Hf₃TaRu₄ intermetallic in No. 123 by r2SCAN → density of states N(E) averaged over approximately E_F ± 0.4 eV 0.566 states/eV per atom
AuAg₂Sn intermetallic in No. 119 by LDA → density of states N(E) averaged over approximately E_F ± 0.4 eV 0.259 states/eV per atom
magnesium lanthanum nickel phosphide (MgLaNi₂P₂) in No. 164, substitutional aluminum impurity at the magnesium site (AlMg), 1 in 4 by optPBE-vdW → density of states N(E) averaged over approximately E_F ± 0.4 eV 0.418 states/eV per atom
Zr6Sn2O in P4/mnc, Hf substituting for Zr (13-fold site), 1 in 24 by r2SCAN+SOC → density of states N(E) averaged over approximately E_F ± 0.4 eV 0.636 states/eV per atom
YScAg₄ intermetallic in No. 65, neutral antisite scandium on the silver sublattice (ScAg) (next to 5 Ag, 3 Sc and 2 Y), 36-atom cell by SG4 → density of states N(E) averaged over approximately E_F ± 0.4 eV 0.558 states/eV per atom
cobalt silicide (Co₃Si) in No. 194, substitutional beryllium impurity at the silicon site (BeSi), 1 in 6 by OFR2 (remark: doubtful: the cells may be in different spin or electronic states, so their differences needn't come from the stated change) → density of states N(E) averaged over approximately E_F ± 0.4 eV 1.170 states/eV per atom, net spin magnetization integrated over the cell 20.94 Bohr magnetons
magnesium vanadium oxide (MgV₂O₄) in No. 141, substitutional niobium impurity at the vanadium site (Nb(V)), 1 in 8 by HSE06 (remark: doubtful: the run may have ended in a false, metastable or unconverged electronic or spin state) → density of states N(E) averaged over approximately E_F ± 0.4 eV 0.067 states/eV per atom, spin polarization ratio near the Fermi energy 91.00 %
Zr₇C₃N₄ in No. 12 by LDA → density of states N(E) averaged over approximately E_F ± 0.4 eV 0.263 states/eV per atom
Na2MnSnO4 in P2/m, Fe substituting for Mn, 1 in 4 by vdW-DF-cx → density of states N(E) averaged over approximately E_F ± 0.4 eV 0.194 states/eV per atom, spin polarization ratio near the Fermi energy -1.66 %, net spin magnetization integrated over the cell 18.91 Bohr magnetons, maximum local spin moment 4.483 Bohr magnetons
hafnium sulfide (Hf₂S₃) in No. 148 by PBEsol (remark: doubtful: it relaxed to a cell whose proportions differ from the given one's by over 8%) → density of states N(E) averaged over approximately E_F ± 0.4 eV 0.369 states/eV per atom
calcium cobalt oxide (Ca₂Co₃O₈) in No. 12, substitutional fluorine impurity at the oxygen site (FO) (site 1 of 3), 1 in 16 by r2SCAN+rVV10 → density of states N(E) averaged over approximately E_F ± 0.4 eV 0.268 states/eV per atom, spin polarization ratio near the Fermi energy -89.62 %, net spin magnetization integrated over the cell 5 Bohr magnetons, maximum local spin moment 0.717 Bohr magnetons
niobium aluminum carbide (NbAlC) in No. 129, neutral missing niobium atom (VNb), 48-atom cell by r2SCAN+D3(BJ)-ATM → density of states N(E) averaged over approximately E_F ± 0.4 eV 0.422 states/eV per atom
Sc₃IrGa₃ intermetallic in No. 12 by r2SCAN → density of states N(E) averaged over approximately E_F ± 0.4 eV 0.614 states/eV per atom
Zr6CrN7 in R-3m, neutral Zr vacancy (site 2 of 3), 42-atom cell by r2SCAN → density of states N(E) averaged over approximately E_F ± 0.4 eV 0.268 states/eV per atom, spin polarization ratio near the Fermi energy -9.60 %, maximum local spin moment 2.386 Bohr magnetons
Hf₂Cr₃Al intermetallic in No. 166, neutral missing aluminum atom (VAl), 24-atom cell by HSE06 → density of states N(E) averaged over approximately E_F ± 0.4 eV 0.843 states/eV per atom
Au₂In₂SnBi intermetallic in No. 160, neutral antisite indium on the gold sublattice (InAu) (next to 1 Bi, 6 In and 1 Sn), 24-atom cell by HSE06 → density of states N(E) averaged over approximately E_F ± 0.4 eV 0.364 states/eV per atom
ZrIrIn5 in P4/mmm, neutral In vacancy (11-fold site), 28-atom cell by r2SCAN → density of states N(E) averaged over approximately E_F ± 0.4 eV 0.366 states/eV per atom
scandium hafnium nitride (Sc₄HfN₅) in No. 71, substitutional boron impurity at the nitrogen site (BN) (site 3 of 3), 10% B by TM → density of states N(E) averaged over approximately E_F ± 0.4 eV 0.213 states/eV per atom
ZrTaIr6 in P4/mmm, neutral Zr-on-Ir antisite (site 1 of 2), 32-atom cell by PBEsol → density of states N(E) averaged over approximately E_F ± 0.4 eV 0.567 states/eV per atom
magnesium ruthenium cobalt antimonide (Mg₂RuCoSb₂) in No. 15 by HSE06 → density of states N(E) averaged over approximately E_F ± 0.4 eV 0.375 states/eV per atom, spin polarization ratio near the Fermi energy -5.49 %
AuCu4Mg2Zn2 in Imm2 by r2SCAN+SOC → density of states N(E) averaged over approximately E_F ± 0.4 eV 0.276 states/eV per atom
Ba₂IrCuS₅O in No. 8 by r2SCAN (remark: doubtful) → density of states N(E) averaged over approximately E_F ± 0.4 eV 0.485 states/eV per atom
La₂Ir₃CuAl₄ intermetallic in No. 21, neutral antisite copper on the lanthanum sublattice (CuLa), 30-atom cell by r2SCAN → density of states N(E) averaged over approximately E_F ± 0.4 eV 0.561 states/eV per atom
γ-molybdenum monocarbide in No. 187, substitutional silicon impurity at the molybdenum site (SiMo), 1 in 18 by PBEsol → density of states N(E) averaged over approximately E_F ± 0.4 eV 0.300 states/eV per atom
titanium tantalum boride (Ti₂TaB₆) in No. 162, neutral missing titanium atom (VTi), 54-atom cell by PBEsol → density of states N(E) averaged over approximately E_F ± 0.4 eV 0.179 states/eV per atom
Mn2Pt3Ni5 in P4/mmm, Pd substituting for Ni (site 2 of 3), 20% Pd by MS-B86bl → density of states N(E) averaged over approximately E_F ± 0.4 eV 0.867 states/eV per atom, spin polarization ratio near the Fermi energy -20.76 %, net spin magnetization integrated over the cell 11.71 Bohr magnetons, maximum local spin moment 3.762 Bohr magnetons
Mg5Zn4Al4 in P-1, neutral Mg vacancy (4-fold site), 26-atom cell by SOGGA → density of states N(E) averaged over approximately E_F ± 0.4 eV 0.387 states/eV per atom
MgLa2Ni3Sb4 in P-4m2, neutral Ni-on-Sb antisite (site 3 of 3), 30-atom cell by HSE12s → density of states N(E) averaged over approximately E_F ± 0.4 eV 0.302 states/eV per atom
calcium zinc platinum germanide (CaZnPtGe₂) in No. 119, substitutional cadmium impurity at the calcium site (CdCa), 1 in 5 by OFR2 → density of states N(E) averaged over approximately E_F ± 0.4 eV 0.330 states/eV per atom
Fe₂Co₄InGa intermetallic in No. 123 by r2SCAN+rVV10 → density of states N(E) averaged over approximately E_F ± 0.4 eV 0.575 states/eV per atom, spin polarization ratio near the Fermi energy -33.64 %, maximum local spin moment 3.024 Bohr magnetons
ZrNbB2 in C2, N substituting for B (9-fold site), 1 in 14 by PBEsol → density of states N(E) averaged over approximately E_F ± 0.4 eV 0.342 states/eV per atom
barium arsenide (Ba₂As) in No. 139, substitutional tin impurity at the arsenic site (SnAs), 1 in 10 by HSE06 → density of states N(E) averaged over approximately E_F ± 0.4 eV 0.384 states/eV per atom